Computed values

formula	space group	case	functional	remark	result
the gas-phase dissociative ionization e⁻ + RuO3 → RuO2 + O⁺ + 2 e⁻	-	-	ωB97M-V//ωB97X-D3(BJ)	not checked against measurements; unsure, as CCSD(T) disagrees	thermochemical threshold at 0 K 17.66 eV
monoclinic hafnium dioxide	P21/c, monoclinic	Ru-on-Hf substitution (Ru_Hf), charge -3, spin 1/2, about C1 symmetry, nucleus: O with 3 Hf at 2.04 to 2.20 Å and 1 Ru at 2.06 Å, 2.06 Å from the atom with the most spin	DFT-HSE06	this charge is never the stable one	¹⁷O isotropic hyperfine coupling constant 1.70 MHz; anisotropic ¹⁷O hyperfine coupling constant b (A∥ = a + 2b) -0.57 MHz; ¹⁷O CQ -1.49 MHz; electric field gradient asymmetry parameter 0.23; ∫(ρ↑ − ρ↓) dV over the atom's Voronoi cell 0.004 electrons; net p-electron spin within the atom's projector augmented-wave sphere -0.003 electrons
one absorbed water molecule (undissociated or split into a hydroxyl pair) in amorphous InGaZnO4 prepared at a cooling rate of 270 K/ps	-	-	DFT-HSE06	a learned potential made the glass; not checked against measurements, and a related check on crystals missed	standard deviation over sites beside voids of the energy as two hydroxyls less that as the whole molecule 0.41 eV
gas-phase dissociative electron attachment e⁻ + BH(NEtMe) → BH + NEtMe⁻	-	-	r²SCAN-D4//ωB97X-D3(BJ)	not checked against measurements	thermochemical threshold at 0 K 4.41 eV
a 2-atom Pt cluster on bare MgO(100)	-	lowest form found, unreacted with the surface	r²SCAN+rVV10	this method missed its lab check	−E_form per atom of the adsorbed cluster, relative to isolated adatoms (positive = stable) 0.42 eV; energy cost of splitting off one atom as an isolated adatom 0.85 eV; excess energy per atom relative to the bulk metal 2.97 eV; energy released per atom on forming the adsorbed cluster from free gas-phase atoms (positive if exothermic) 3.14 eV
gaseous CF2ClCF2Cl	-	name: 1,2-dichlorotetrafluoroethane	r²SCAN-D4//ωB97X-D3(BJ)	not checked against measurements	adiabatic electron affinity (AEA) with a strongly stretched anion geometry 1.05 eV; VDE of the anion (substantial bond elongation) 3.03 eV
gallium monoarsenide	F-43m, cubic	substitutional Sc on the Ga site at the (111) extrinsic stacking fault, net charge 0, measured from its energy on the bulk site	HSE06 on r²SCAN geometries (VASP)	not checked against measurements	site energy at 1.2 Å from the fault center toward the anion face (cubic stacking) -0.065 eV; segregation energy in a hexagonally stacked layer 2.0 Å from the fault centre towards the cation face -0.052 eV
Si-O bond breaking by H3PO4 in the water-solvated Si(CH3)(OH)2-OSi(OH)3 cluster model of a low-permittivity organosilicate	-	associative pathway, 3 additional explicit waters, etchant concentration 1 mol/L	LC-ωPBE-D3(BJ)/SMD//B3LYP-D4	this method missed its lab check; in ωB97M-V/SMD it lies below a neighboring minimum, so is no barrier from that side	ΔG_TS1 relative to the sum of the isolated reactants (Si–O bond making, T = 25 °C) 74.1 kJ mol⁻¹